We ran r2SCAN+U+rVV10 on NaTl2VBr6 (R-3) and found that its distance between the nearest vanadium and bromine atoms is 2.54 Å, its distance between the nearest sodium and bromine atoms is 2.86 Å and its distance between the nearest thallium and bromine atoms is 3.30 Å.
When C₅H₁₆ClN₂O₄PPd (#2) is calculated with HSE, the calculated bandgap is 4.0 eV.
When Cu₂CaSrP₂ (#164) is calculated with r²SCAN, the calculated bandgap is 0.0 eV.
When AgGd₅S₈ (#82) is calculated with r²SCAN, the electron effective mass in the ab plane is 0.84 m0 and the c-axis electron effective mass is 1.7 m0.